DFT results

Within GAM, ordered Sn0.5Ge1.5C (space group P3m1, #156) is found to have a near-Fermi-level density of states (DOS, window half-width ≈ 0.2 eV) of 0.112 states/eV per atom. Within BEEF-vdW, the (100) surface of Cu2BSe3 (space group Cmc21) (5.5 Å film) is found to have a near-Fermi-level density of states (DOS, window half-width ≈ 0.2 eV) of 0.697 states/eV per atom. The (10-10) surface of Sc3PtZn3Si2 (space group P-62m) (22.5 Å film) was studied in DFT-r2SCAN, where its near-Fermi-level density of states (DOS, window half-width ≈ 0.2 eV) equals 0.353 states/eV per atom. Within optB88-vdW, the PtNi2 (010) surface (space group Cmcm, #63) (11.0 Å film) is found to have a near-Fermi-level density of states (DOS, window half-width ≈ 0.2 eV) of 1.509 states/eV per atom and a largest atomic spin magnetic moment of 0.758 Bohr magnetons.